DFT results

At the LDA level, a phosphorus dopant on an oxygen site (next to 1 Ca, 1 O and 2 Zr) in CaZr2TeO8 (No. 65) (12.5% P doping) shows a total spin moment m_s of the cell of 0.999 Bohr magnetons and a highest spin magnetic moment among all atomic sites of 0.285 Bohr magnetons.